First-principles data

HSE06 hybrid DFT run on HfO2 [Pca21], Sc on Hf's site next to Zr on Hf's site finished: binding energy of the complex (positive if bound) for Sc_Hf^{0} + Zr_Hf^{0} -> (Sc_Hf–Zr_Hf)^{0} = 0.01 eV, binding energy of the complex (positive if bound) for Sc_Hf^{-} + Zr_Hf^{0} -> (Sc_Hf–Zr_Hf)^{-} = 0.02 eV